Calculated properties

With harmonic transition-state theory on optB88-vdW//rev-vdW-DF2, we obtain for the elementary step Al(CH3)3* → Al(CH3)2* + CH3* on Ru(0001) at an Al precoverage of 13.8 nm⁻² (slab area 1.02 × 10⁻¹⁴ cm² per cell) (remark: the same calculation in rev-vdW-DF2 missed its lab check on clean surfaces' barriers; the surface itself rearranges; may be too fast, as any rise to the separated fragments isn't counted) a base-10 logarithm of the reactive sticking coefficient at 300 °C of -0.5.